When thermal ALD of Mo on Mo(111) from MoCl4, then N2H4 (doses: 10 Pa for 2 s then 100 Pa for 10 s, with 5 s purges) is calculated with a mean-field microkinetic model on r2SCAN+rVV10//rev-vdW-DF2 (worse than guessing on published processes) (remark: this model missed its lab check; saturation is unsure, as dense layers rebuild the surface; no growth of Mo; that may be false, as this functional puts deposition too far uphill), the net growth per cycle (GPC) of Mo at 300 °C is 0.076 atoms/nm².